MACE-MPA-0 (machine-learned potential) run on ZrGe (F-43m) finished: heat of formation = 0.23 eV/atom
SOGGA run on Si5C2Ge3 (Cm) finished: heat of formation = 0.14 eV/atom